Simulation summary

According to BKS (force field), stishovite (SiO2) (space group P42/mnm) has an energy relative to the C2 structure of -271.2 meV/atom.